DFT results

formula & symmetry & system & theory & remark & result \\
\hline
ZnRh$_2$Ca$_2$ & Immm & - & GGA-PBEsol & - & lowest zone-center optical phonon frequency (negative if imaginary) 84.99 cm⁻¹ \\
Cu$_2$YGeAs & I4mm & on the lattice of YRu2GeAs & GGA-PBEsol & - & lowest zone-center optical phonon frequency (negative if imaginary) -86.45 cm⁻¹ \\
InGaTe2 & P4/mmm & at 6 GPa & HSE & doubtful & average Fermi velocity 8.383 10⁵ m/s \\
AuZr$_2$B$_2$ & Cmmm & - & r²SCAN & - & electron-phonon coupling strength λ 0.677; mean free path l$_e$ of conduction electrons at 300 K 5.060 nm \\
Pd$_3$NbMg$_2$ & P4/mmm & +2% biaxial strain in the (100) plane, other dimensions held & MACE-MPA-0 (machine-learned potential) & - & lowest zone-center optical phonon frequency (negative if imaginary) 66.25 cm⁻¹ \\
NiCN$_2$ & R-3m & -4.5% biaxial strain in the (0001) plane, other dimensions held & r2SCAN+rVV10 & - & maximum spin magnetic moment on a single atom 1.439 Bohr magnetons; ΔE vs. the undeformed cell 34.76 meV atom⁻¹; ⟨σ$_∥$⟩ (tension positive) -14.04 GPa \\
NbZr$_2$C$_3$ & I4/mmm & - & HSE & - & calculated band gap E$_g$ 0.00 eV \\
cubic CdSe & F-43m & -0.8% uniaxial strain along [111] & Stillinger-Weber (force field) & - & ΔE vs. the undeformed cell 0.488 meV atom⁻¹; axial stress under uniaxial loading (tensile positive) -0.705 GPa \\
CuNi & Pmma & - & PBEsol+SOC & - & calculated band gap E$_g$ 0.00 eV \\
In6P3AsSb2 & P3m1 & - & r²SCAN & - & unit-cell parameter a 4.349 Å; c-axis lattice parameter 21.41 Å; ρ$_{calc}$ 5.212 g/cm3; avg. NN distance r$_{NN}$ 2.615 Å \\
GeSn$_3$S$_7$Se & P3m1 & on the lattice of HfSn3S7Se & r2SCAN+rVV10 & - & lowest zone-center optical phonon frequency (negative if imaginary) 16.66 cm⁻¹ \\
InTi$_2$ & Cmcm & -0.75% biaxial strain in the (001) plane & GGA-PBEsol & - & V/N 17.7 A^3/atom \\
Bi$_3$Al$_3$Cd$_2$ZnSe$_3$ & Cm & - & GGA-PBEsol & doubtful: two programs disagree under PBEsol & ΔE$_f$ -0.25 eV atom⁻¹ \\
Zr3Pt2LiZn3 & P-62m & - & GGA-PBEsol & - & mean density of states in a window of roughly ±0.2 eV centred on E$_F$ 0.580 states/eV per atom \\
RbGeSbBr$_6$ & P312 & +2% uniaxial strain along [0001], other dimensions held & r²SCAN & - & avg. NN distance r$_{NN}$ 2.897 Å; shortest Ge–neighbor distance in the first coordination shell 2.824 Å; maximum first-shell bond length around germanium 2.824 Å \\
AlGa$_3$P$_3$As & Pmm2 & - & PET-OMat-S (machine-learned potential) & - & ΔE$_f$ -0.44 eV atom⁻¹ \\